| compound | functional | remark | result |
|---|---|---|---|
| decomposition of surface-bound RuO₃(OH) to surface-bound RuO₄ and hydrogen adatom on Ru(101̄1) | harmonic transition-state theory on r2SCAN+rVV10//rev-vdW-DF2 | the same calculation in rev-vdW-DF2 missed its lab check on barriers; a bond is so stretched that an adsorbate may be little more than its pieces; the barrier may be far too high, as the path may not begin at the reactant's lowest pose | log10 of the forward rate constant in s⁻¹ at 200 °C 0.1; log10 of the forward rate constant in s⁻¹ at 300 °C 2.4; log10 of the forward rate constant in s⁻¹ at 400 °C 4.1 |
| the reaction SiHBr* → SiBr* + H* on Mo(321) | harmonic transition-state theory on RPBE//rev-vdW-DF2 | the path may rise further; only an estimate, as no saddle converged | log10 of the forward rate constant in s⁻¹ at 200 °C 11.8; log10 of the forward rate constant in s⁻¹ at 300 °C 11.8; log10 of the forward rate constant in s⁻¹ at 400 °C 11.9; log10 of the reverse rate coefficient in s⁻¹ per surface site at 300 °C, for unit coverages of the reacting species 12.2 |